DFT results

C<sub>20</sub>H<sub>8</sub>N<sub>2</sub>S<sub>4</sub> (P2<sub>1</sub>) (at 3 GPa) was studied in rVV10, where its longest distance from S to its first shell of neighbours equals 1.745 Å and its change in volume equals -12.02 %.

AlBi₂IS₄ (C2/m, No. 12) ((001)-plane biaxial strain: +2%) was studied in r2SCAN meta-GGA, where its longest distance from S to its first shell of neighbours equals 2.663 Å and its strain normal to the (001) plane equals -1.554 %.

ZnCu<sub>2</sub>GeS<sub>4</sub> (Ama2) (under biaxial strain of -1.5% in the (100) plane) was studied in r2SCAN meta-GGA, where its longest distance from S to its first shell of neighbours equals 2.434 Å and its strain normal to the (100) plane equals 1.677 %.

Within HSE06 hybrid DFT, Zn<sub>2</sub>Cu<sub>4</sub>SiGeS<sub>8</sub> (C2) (+2% [010] uniaxial strain) is found to have a longest distance from S to its first shell of neighbours of 2.366 Å.

LiSeAsS (Cm) (-0.5% biaxial strain in the (100) plane) was studied in HSE06 hybrid DFT, where its longest distance from S to its first shell of neighbours equals 2.176 Å.

Within DFT (PBEsol), Bi<sub>2</sub>CuS<sub>3</sub>F (P2<sub>1</sub>/m) (-1% [010] uniaxial strain) is found to have a longest distance from S to its first shell of neighbours of 2.844 Å and a mean transverse strain of 0.252 %.

Within HSE06+D3, S (P21/c) (at 6 GPa) is found to have a longest distance from S to its first shell of neighbours of 2.050 Å and a change in volume of -28.69 %.